Computed values

compound & space group & functional & result \\
\hline
BiNi₂MoO₄NF₂ & Cm & r2SCAN+rVV10 & volume per atom 11.9 A^3/atom \\
Rb₂(NH₂)Cl & Pmc2₁ & r2SCAN+rVV10 & ΔHf -1.03 eV/atom \\
GeWO₅ & P4/n & r2SCAN+rVV10 & magnetic moment per atom 0.00 μB per atom \\
BaCoN & Pnma & DFT-r2SCAN & volume per atom 20.3 A^3/atom \\